Simulation summary

| Formula | Symmetry | System | Method | Remark | Result |
|---|---|---|---|---|---|
| gaseous (tert-butylimido)tris(dimethylamido)tantalum (Ta(NtBu)(NMe2)3) | - | C atom (bonded to N and 3 C), isolated molecule | r2SCAN+rVV10 | - | length of the C–N bond 1.43 Å; internuclear distance of the carbon-carbon bond 1.53 Å |
| monoclinic HfO2 | P21/c | C on O's site next to N on O's site, charge +2, at a 3-fold site of O, C1 symmetry | HSE06 at r2SCAN's lattice | - | C-N bond distance at the defect site 1.233 Å |
| α-Al2O3 | - | C-on-Al substitution next to a N-on-O substitution, charge -2, C1 symmetry | r2SCAN | - | C-N bond distance at the defect site 1.218 Å; total spin magnetic moment 0 μ_B |
| β-Si3N4 | - | C-on-Si substitution next to a Mg-on-Si substitution, charge -2, C1 symmetry | r2SCAN | further local modes may be missing | d_min(C–N) at the defect 1.322 Å; total spin magnetic moment 0 μ_B |
| β-Ga2O3 | No. 12 | C-on-O substitution next to a N-on-O substitution, charge -1, at a 3-fold site of O, C1 but nearly Cs symmetry | PBEsol at r2SCAN's lattice | - | C-N bond distance at the defect site 1.542 Å |